First-principles data

With r2SCAN+rVV10 with HSE06 band edges, we obtain for a Ni-for-Rh substitution (Ni_Rh) in FRhS (P3m1, no. 156) (under the most favorable growth conditions for the defect) (remark: further charges may be stable) a defect formation energy at mid-gap of 1.94 eV.
With r2SCAN+rVV10 with HSE06 band edges, we obtain for In on Cd's site in MgCdZn2Se4 (I-42m) (in the growth that favours it most) (remark: further charges may be stable) a defect formation energy at mid-gap of -0.15 eV.
With r2SCAN with HSE06 band edges, we obtain for Fe on Sn's site in Cu2ZnSnS4 (Pmn21) (in the growth that favours it most) a defect formation energy at mid-gap of 0.55 eV.
With r2SCAN+rVV10 with HSE06 band edges, we obtain for Ba on Cs's site in CsTmZnTe3 (Cmcm) (in the growth that favours it most) a defect formation energy at mid-gap of 0.66 eV.